DFT results

Within DD-r²SCANH, W substituting for In in orthorhombic InS in Pnnm (1 in 16) is found to have a net μ_spin per cell of 3 μ_B and a highest spin magnetic moment among all atomic sites of 1.954 μ_B.

A neutral Ge self-interstitial in Mg₈SiGe₃ in Pm3̄m, cubic (24-atom cell) was studied in GGA-PBEsol (remark: doubtful: the moment doesn't fit the electron count, so bands are partly filled on this k-mesh), where its net μ_spin per cell equals 0.825 μ_B and its highest spin magnetic moment among all atomic sites equals 0.035 μ_B.

Within rVV10, a neutral At vacancy defect in AlSeAt in C2/m, monoclinic (36-atom cell) is found to have a net μ_spin per cell of 1 μ_B and a highest spin magnetic moment among all atomic sites of 0.297 μ_B.

Within HSEsol, Ga on the Si site in Al₃Co₃Si in R3̄m, rhombohedral (1 in 4) (remark: doubtful) is found to have a net μ_spin per cell of 6.179 μ_B.

N on the O site (site 1 of 4) in ZnMg₇O₈ in Pmmm, orthorhombic (1 in 16) was studied in MS-PBEl, where its net μ_spin per cell equals 0.999 μ_B and its highest spin magnetic moment among all atomic sites equals 0.505 μ_B.

Ge on the Sb site in MgKSbCl₆ in P312, trigonal (16.7% Ge) was studied in r²SCAN+rVV10, where its net μ_spin per cell equals 1 μ_B and its highest spin magnetic moment among all atomic sites equals 0.292 μ_B.

Within r²SCAN, As on the Cd site in stannite CdCu₂SiTe₄ in I4̄2m, tetragonal (1 in 4) (remark: doubtful) is found to have a net μ_spin per cell of 0.111 μ_B and a highest spin magnetic moment among all atomic sites of 0.041 μ_B.

A neutral Cd vacancy defect (site 2 of 4) in Hg₃Cd₄MgS₈ in P3m1, trigonal (48-atom cell) was studied in GGA-PBEsol (remark: doubtful), where its net μ_spin per cell equals 0.385 μ_B and its highest spin magnetic moment among all atomic sites equals 0.059 μ_B.

Zr on the Ta site in TaLiNa₂S₄ in P4̄2m, tetragonal (1 in 4) was studied in SOGGA, where its net μ_spin per cell equals 1 μ_B and its highest spin magnetic moment among all atomic sites equals 0.122 μ_B.

Within LDA, a neutral Al vacancy defect (site 3 of 4) in Al₅Ga₂InN₈ in Pmm2, orthorhombic (32-atom cell) (remark: doubtful) is found to have a net μ_spin per cell of 0.000 μ_B and a highest spin magnetic moment among all atomic sites of 0.000 μ_B.

Pd on the Y site in thortveitite-type yttrium disilicate (1 in 6) was studied in GGA-PBEsol, where its net μ_spin per cell equals 1 μ_B and its highest spin magnetic moment among all atomic sites equals 0.576 μ_B.

Within HSE, Pb on the Al site in AlInB₄N₆ in P3m1, trigonal (1 in 4) (remark: doubtful) is found to have a net μ_spin per cell of 0.500 μ_B and a highest spin magnetic moment among all atomic sites of 0.176 μ_B.

Within r²SCAN+D3(BJ), Si substituting for O (4-fold site) in perovskite YTiO3 in Pnma (1 in 24) is found to have a net μ_spin per cell of 6 μ_B and a highest spin magnetic moment among all atomic sites of 0.631 μ_B.

Within r²SCAN+D3(BJ), As on the Se site (site 2 of 3) in In₄Se₃S in P6̄m2, hexagonal (1 in 18) (remark: doubtful) is found to have a net μ_spin per cell of 0.125 μ_B and a highest spin magnetic moment among all atomic sites of 0.041 μ_B.

Within r²SCAN+rVV10, a Mn substitutional in trigonal selenium (11.1% Mn) is found to have a net μ_spin per cell of 3 μ_B and a highest spin magnetic moment among all atomic sites of 3.257 μ_B.

Within HSE, a neutral V-on-Sb antisite in SbVO4 in I41md (24-atom cell) is found to have a net μ_spin per cell of 8 μ_B and a highest spin magnetic moment among all atomic sites of 1.633 μ_B.